First-principles data

formula, space group, system, theory, remark, result
ScPd2In2, "P-3m1, no. 164", "Pd_Sc^0, 30-atom cell", r2SCAN, -, average nearest-neighbor outward relaxation at the defect site 0.041 Å; maximum host-atom displacement Δr_max 0.105 Å
Mg2Al2Se3Te2, "P-3m1, no. 164", "V_Se^0 (4-fold site), 36-atom cell", r2SCAN+D3(BJ), doubtful: the result may have an error that comes from the set-up or the analysis, average nearest-neighbor outward relaxation at the defect site -0.748 Å
Y2Pt4GeSi3, "P-4m2, no. 115", "V_Si^0 (4-fold site), 30-atom cell", r2SCAN, -, average nearest-neighbor outward relaxation at the defect site 0.066 Å; maximum host-atom displacement Δr_max 0.103 Å
MgFeRh4Al2, "P4/mmm, no. 123", "V_Fe^0, 32-atom cell", PBEsol, -, average nearest-neighbor outward relaxation at the defect site -0.002 Å; maximum host-atom displacement Δr_max 0.037 Å
Ti3Co5B2, "P4/mbm, no. 127", "V_B^0, 40-atom cell", r2SCAN, -, average nearest-neighbor outward relaxation at the defect site 0.032 Å; maximum host-atom displacement Δr_max 0.117 Å
KBi2SbO6, "R3, no. 146", "V_K^0, 40-atom cell", r2SCAN, -, average nearest-neighbor outward relaxation at the defect site -0.034 Å; maximum host-atom displacement Δr_max 0.392 Å
Hf2Cr3Mn, "R-3m, no. 166", "V_Cr^0, 24-atom cell", r2SCAN, -, average nearest-neighbor outward relaxation at the defect site -0.034 Å; maximum host-atom displacement Δr_max 0.077 Å
NbRuNiAl, "I-4m2, no. 119", "V_Al^0, 32-atom cell", r2SCAN, -, average nearest-neighbor outward relaxation at the defect site -0.050 Å; maximum host-atom displacement Δr_max 0.220 Å
TaNbW6, P4/mmm, "neutral Ta-on-Nb antisite, 32-atom cell", r2SCAN, -, average nearest-neighbor outward relaxation at the defect site 0.003 Å; maximum host-atom displacement Δr_max 0.004 Å
ZrNbCAs, "P-3m1, no. 164", "As_C^0 (next to 6 Nb), 32-atom cell", r2SCAN, -, average nearest-neighbor outward relaxation at the defect site 0.216 Å; maximum host-atom displacement Δr_max 0.221 Å
Tl3SCl, "C2/m, no. 12", "V_Tl^0 (next to 3 Cl and 1 S), 30-atom cell", r2SCAN+rVV10, -, average nearest-neighbor outward relaxation at the defect site 0.131 Å; maximum host-atom displacement Δr_max 0.364 Å
TaWS2Se2, "P3m1, no. 156", "S_Se^0 (next to 3 W), 24-atom cell", r2SCAN+D3(BJ), -, average nearest-neighbor outward relaxation at the defect site -0.024 Å; maximum host-atom displacement Δr_max 0.025 Å
Sc2Te, "I4/mmm, no. 139", "Sc_Te^0, 30-atom cell", r2SCAN, -, average nearest-neighbor outward relaxation at the defect site 0.008 Å; maximum host-atom displacement Δr_max 0.067 Å
MgZn6O7, Imm2, "neutral O vacancy (site 3 of 4), 28-atom cell", r2SCAN, -, average nearest-neighbor outward relaxation at the defect site -0.193 Å; maximum host-atom displacement Δr_max 0.247 Å
Cd7STe6, "R3m, no. 160", "Te_Cd^0 (site 5 of 7), 42-atom cell", HSE06, -, average nearest-neighbor outward relaxation at the defect site 0.117 Å; maximum host-atom displacement Δr_max 0.494 Å
LiH2SeI, "Pmma, no. 51", "V_H^0, 40-atom cell", HSE06, -, average nearest-neighbor outward relaxation at the defect site -0.416 Å; maximum host-atom displacement Δr_max 0.708 Å
Hf3Ta2S3Se7, "P3m1, no. 156", "V_Ta^0 (site 2 of 2), 45-atom cell", r2SCAN+D3(BJ), -, average nearest-neighbor outward relaxation at the defect site 0.199 Å; maximum host-atom displacement Δr_max 0.442 Å
Fr4IrO4, "C2/m, no. 12", "V_Fr^0 (6-fold site), 36-atom cell", PBEsol, not the ground state, average nearest-neighbor outward relaxation at the defect site 0.216 Å; maximum host-atom displacement Δr_max 0.294 Å
Cu2InAlO4, "C2/m, no. 12", "V_Cu^0 (site 1 of 3), 32-atom cell", r2SCAN, -, average nearest-neighbor outward relaxation at the defect site 0.023 Å; maximum host-atom displacement Δr_max 0.100 Å
HfNi6Si4, "P-6m2, no. 187", "V_Ni^0 (12-fold site), 33-atom cell", r2SCAN, -, average nearest-neighbor outward relaxation at the defect site -0.043 Å; maximum host-atom displacement Δr_max 0.155 Å
BN, "P-6m2, no. 187", "V_N^0 (site 1 of 2), 48-atom cell", r2SCAN+rVV10, -, average nearest-neighbor outward relaxation at the defect site -0.104 Å; maximum host-atom displacement Δr_max 0.104 Å
Sc4Al3N7, "Cm, no. 8", "V_Sc^0 (site 2 of 4), 42-atom cell", r2SCAN, -, average nearest-neighbor outward relaxation at the defect site 0.069 Å; maximum host-atom displacement Δr_max 0.147 Å
RuIr7, "Fm-3m, no. 225", "V_Ru^0, 32-atom cell", r2SCAN, -, average nearest-neighbor outward relaxation at the defect site -0.005 Å; maximum host-atom displacement Δr_max 0.005 Å
Pt4Ni3, "R3, no. 146", "Pt_Ni^0, 28-atom cell", r2SCAN, -, average nearest-neighbor outward relaxation at the defect site 0.034 Å; maximum host-atom displacement Δr_max 0.099 Å